First-principles data

a-InGaZnO4 obtained at a quenching rate of 270 K ps⁻¹, Ga atom (bonded to 4 O at 1.80 to 1.91 Å) (the higher in coupling of 2 such), defect-free, quenched sample 7 by LAK on r2SCAN geometries (remark: such values missed their lab check; a learned potential made the glass) → quadrupole coupling C_Q of ⁷¹Ga 24.1 MHz